Calculated properties

crystal  system  method  remark  result
hydroxylated (101) face of α-cristobalite SiO₂ with 4.9 OH nm⁻² present as single silanols  band of the antisymmetric Si-O stretch of O bonded to C and Si (mixed with the skeletal bend at Si bonded to C and three O; 2 modes per cell) at the reacting site after the step O-H* + Si(nPr)(OMe)3 → O-Si(nPr)(OMe)2* + MeOH, cell covering 1.6 square nanometres  DFT-PBEsol  not checked against measurements; the product may have lower forms  infrared intensity (per cell, field normal to the surface) 8.5 km/mol
amorphous HfO₂ surface carrying 6.7 × 10¹⁴ OH/cm²  band of the O-H stretch of weakly hydrogen-bonded OH bonded to two Hf (the lower in wavenumber of 2 such; one mode per cell) at the reacting site before the step O-HfCl3* + H2O → O-HfCl2(OH)* + HCl (earlier: HfCl4 binds at O-H and loses Cl as HCl), cell covering 1.2 square nanometres  r²SCAN+rVV10  not checked against measurements; one small patch, and a learned potential made the glass  infrared intensity (per cell, field normal to the surface) 79 km/mol
adsorbate-free Ru(0001)  band of the Ru-C stretch of C bonded to O and Ru (one mode per cell) at the reacting site after the step Ni(CO)4 → Ni(CO)3* + CO*, cell covering 1.0 square nanometres  DFT-PBEsol  not checked against measurements; the product may have lower forms  infrared intensity (per cell, field normal to the surface) 1.9 km/mol
β-Si₃N₄(0001) with OH and NH coverages of 6.0 and 6.0 nm⁻²  band of the antisymmetric Si-N stretch of NH bonded to two Si (mixed with the Si-O stretch of OH bonded to Si; one mode per cell) at the reacting site before the step O-H* + HfCl4 → O-HfCl3* + HCl, cell covering 1.5 square nanometres  rev-vdW-DF2  not checked against measurements  infrared intensity (per cell, field normal to the surface) 18 km/mol
adsorbate-free Ir(111)  band of the skeletal bend at N bonded to two C and two Ir (mixed with the antisymmetric Ir-N stretch of N bonded to two C and two Ir; skeletal bend at Ir bonded to 9 Ir and N; the 2nd highest in wavenumber of 3 such; one mode per cell) at the reacting site before the step SiMe3* → SiMe2* + Me* (earlier: SiMe3(NMe2) dissociates at its bond to NMe2), cell covering 1.0 square nanometres  r²SCAN+rVV10  not checked against measurements  infrared intensity (per cell, field normal to the surface) 0.0 km/mol
Si(100)-(2×1)-H phase with all dimers doubly occupied as H–Si–Si–H  band of the bend of CH bonded to two C and Ru (mixed with the C-C stretch of CH bonded to two C and Ru; the highest in wavenumber of 6 such; 2 modes per cell) at the reacting site after the step Si-H* + RuCp2 → Si-Ru(C5H5)* + CpH, cell covering 1.2 square nanometres  r²SCAN+rVV10  not checked against measurements; the product may have lower forms  infrared intensity (per cell, field normal to the surface) 0.1 km/mol
amorphous InGaZnO₄ surface carrying 6.9 × 10¹⁴ OH/cm²  band of the bend of OH bonded to Ga (the lower in wavenumber of 2 such; one mode per cell) at the reacting site before the step O-H* + Si(OEt)4 → O-Si(OEt)3* + EtOH, cell covering 1.2 square nanometres  r²SCAN+rVV10  not checked against measurements; one small patch, and a learned potential made the glass  infrared intensity (per cell, field normal to the surface) 27 km/mol
clean Ge(001)-2×1  band of the Ge-H stretch of GeH bonded to three Ge (one mode per cell) at the reacting site after the step AsH3(g) → AsH2* + H* (at the two atoms of one dimer (bare Ge and bare Ge)), 2.6 nm² cell  DFT-PBEsol  not checked against measurements; the product may have lower forms  infrared intensity (per cell, field normal to the surface) 17 km/mol
bare rutile TiO2(110)  band of the symmetric Mo-O stretch of O bonded to Mo and two Ti (mixed with the Mo-O stretch of O bonded to Mo and Ti; one mode per cell) at the reacting site after the step MoO2Cl2 → MoO2Cl* + Cl*, 1.1 nm² cell  r²SCAN+rVV10  not checked against measurements; the product may have lower forms; less sure, as it couples to atoms that were held  infrared intensity (per cell, field normal to the surface) 39 km/mol
hydroxylated α-Al₂O₃(0001) surface with 15.3 bridging OH groups per nm²  band of the Al-O stretch of OH bonded to two Al (mixed with the antisymmetric Si-C stretch of CH3 bonded to Si; 2 modes per cell) at the reacting site before the step O-H* + O-SiMe2(NMe2)* → (O)2SiMe2* + HNMe2 (earlier: SiMe2(NMe2)2 binds at O-H and loses NMe2 as HNMe2), cell covering 1.4 square nanometres  DFT-PBEsol  not checked against measurements  infrared intensity (per cell, field normal to the surface) 29 km/mol
Si₀.₅Ge₀.₅(100) with OH on the Si atom and H on the Ge atom of every dimer, alternating sides along the row  band of the rock of CH3 bonded to N (mixed with the antisymmetric deformation of CH3 bonded to N; the highest in wavenumber of 3 such; 3 modes per cell) at the reacting site after the step O-H* + Hf(NMe2)4 → O-Hf(NMe2)3* + HNMe2, cell covering 1.2 square nanometres  DFT-PBEsol  not checked against measurements; one random arrangement of the alloy; the product may have lower forms; rough, from few k-points  infrared intensity (per cell, summed over both in-plane directions) 170 km/mol
otherwise clean Si0.75Ge0.25(001)-2×1  band of the Si-H stretch of SiH bonded to Ge and two Si (one mode per cell) at the reacting site before the step H* + H* → H2(g) (at the two atoms of one dimer (Si-H and Si-H)), cell covering 2.4 square nanometres  DFT-PBEsol  not checked against measurements  infrared intensity (per cell, field normal to the surface) 6.6 km/mol